{"compound": "copper(II) titanate (CuTiO₃)", "space_group": "P1̄", "system": "neutral v_Ti center, 30-atom simulation cell", "method": "DFT-HSE06", "remark": "doubtful", "calculated largest energy gap near the Fermi level [eV]": 1.396}
{"compound": "D019 MoCo3", "space_group": "P63/mmc", "method": "SOGGA", "DOS within ~0.4 eV of EF [states/eV per atom]": 0.896, "DOS spin polarization near EF [%]": -1.85, "highest spin moment of any atom [μB]": 0.305}
{"compound": "Pd6ZnBi", "space_group": "P4/mmm", "system": "neutral Zn-on-Bi antisite, 32-atom cell, from the pure elements", "method": "DFT-PBEsol", "formation enthalpy [eV]": 0.33}
{"compound": "Al₅Co₄Fe", "space_group": "P4/mmm", "method": "TM", "magnetization M [μ_B/atom]": 0.02}
{"compound": "Zr₅Te₄", "space_group": "I4/m", "system": "In_Zr center (12-fold site), substituted fraction x = 1/15", "method": "optPBE-vdW", "remark": "doubtful: it includes the strain energy of another functional's geometry", "ΔE_sub [eV]": 0.86}
{"compound": "BiIn₃Te₄", "space_group": "I4/mmm", "system": "neutral Bi_Te center (next to 1 Bi and 5 In), 32-atom simulation cell", "method": "DFT-r2SCAN", "DOS within ~0.4 eV of EF [states/eV per atom]": 0.434}
{"compound": "PtCaGe", "space_group": "Imm2", "method": "DFT-r2SCAN", "a [Å]": 4.336, "b [Å]": 7.321, "c [Å]": 7.475, "volumetric mass density [g cm⁻³]": 8.615, "mean nearest-neighbour (NN) spacing [Å]": 2.696, "shortest interatomic distance d_min [Å]": 2.528}
{"compound": "SnTa₄C₂P", "system": "film with its surfaces parallel to the (112̄0) planes, thickness ≈ 8 Å, indices referred to the ordered cell", "method": "DFT-PBEsol", "DOS within ~0.2 eV of EF [states/eV per atom]": 0.594}